Simulation summary

[r2SCAN+rVV10] pristine (100) surface of TiN, WOCl4 adsorbed on a full inhibitor layer of aniline (bound by aniline → C6H6N* + ½ H2; 4.5 per nm²), less one molecule per cell,, 1.78 nm² supercell: shortest Cl–Ti distance between the molecule and the surface (Cl in the molecule, Ti in the surface) = 2.40 Å, shortest W–N distance between the molecule and the surface (W in the molecule, N in the surface) = 2.11 Å, shortest O–Ti distance between the molecule and the surface (O in the molecule, Ti in the surface) = 1.99 Å, vertical position of the precursor's W atom relative to the topmost non-hydrogen atom of the unperturbed layer, positive above = -3.6 Å, net Bader charge of the adsorbed molecule = -1.33 e